{"compound": "gaseous InMe2(iPr-amd)⁺", "system": "doublet, cation of: (N,N'-diisopropylacetamidinato)dimethylindium", "method": "ωB97X-D3(BJ)", "In-C distance (center to ligand) [Å]": 2.112, "In-N distance (center to ligand) [Å]": 2.354, "C-In-C angle [degrees]": 149, "C-In-N angle [degrees]": 104, "N-In-N angle [degrees]": 55}
{"compound": "pre-reactive complex for the protonolysis reaction In(CH3)2F + HF → In(CH3)F2 + CH4 in the gas phase", "system": "singlet", "method": "ωB97X-D3(BJ)", "In-C distance (bond that the reaction breaks) [Å]": 2.11, "In-C Mayer bond order (bond that the reaction breaks)": 1.08, "H-F distance (bond that the reaction breaks) [Å]": 1.04, "H-F Mayer bond order (bond that the reaction breaks)": 0.68, "In-F distance (bond that the reaction forms) [Å]": 2.36, "In-F Mayer bond order (bond that the reaction forms)": 0.27}
{"compound": "gas-phase TS for protolytic formation of In(OH)3 from In(CH3)(OH)2 and H2O with release of CH4", "system": "singlet path", "method": "ωB97X-D3(BJ)", "In-C distance (breaking bond) [Å]": 2.36, "In-C Mayer bond order (breaking bond)": 0.57, "H-O distance (breaking bond) [Å]": 1.26, "H-O Mayer bond order (breaking bond)": 0.41, "In-O distance (forming bond) [Å]": 2.15, "In-O Mayer bond order (forming bond)": 0.54}